PdPt3Ge2Si2 in Pm; PET-MAD-S 1.6 (machine-learned potential); formation energy -0.5 eV per atom
hexagonal Ga1 Lu1 O3 in P63/mmc; MACE-MPA-0 (machine-learned potential); formation energy -2.9 eV per atom
tetragonal Cd1 Cs2 F4 in I4/mmm; PBE+D3(BJ); formation energy -2.8 eV per atom
monoclinic Mo3 Re1 S8 in Pm; PBE+D3(BJ); formation energy -0.8 eV per atom